First-principles data

ordered chalcopyrite zinc tin diphosphide by r²SCAN -> formation energy from the elements -0.27 eV/atom [experiment: formation enthalpy -86.6 kJ/mol]
La4Sc in R-3m by r²SCAN -> formation energy from the elements 0.05 eV/atom
Cs2SN2 in R-3m by PET-MAD-S 1.6+D3(BJ) (machine-learned potential) -> formation energy from the elements -0.82 eV/atom
SnZr8Ge3 in I4mm by r²SCAN -> formation energy from the elements -0.67 eV/atom
ilmenite-type calcium metastannate by r2SCAN+rVV10 (remark: doubtful: it includes the strain energy of another functional's geometry) -> formation energy from the elements -2.62 eV/atom
GaCu2Ti in P6_3/mmc by MS0 -> formation energy from the elements -0.31 eV/atom
GaZr2C in R-3m by HSE (remark: doubtful: it includes the strain energy of another functional's geometry) -> formation energy from the elements -0.86 eV/atom
L12 AuPd3 in Pm-3m by OFR2 -> formation energy from the elements -0.05 eV/atom
Ga2In3MgO8 in Imm2 by MACE-MPA-0 (machine-learned potential) -> formation energy from the elements -1.90 eV/atom
PdPt2Si in Fmmm by LAK (remark: doubtful: it includes the strain energy of another functional's geometry) -> formation energy from the elements -0.44 eV/atom
SnGeSi2O8 in Immm by r²SCAN -> formation energy from the elements -2.29 eV/atom
Ti2Si3 in Fdd2 by vdW-DF2 (remark: doubtful: it includes the strain energy of another functional's geometry) -> formation energy from the elements -0.13 eV/atom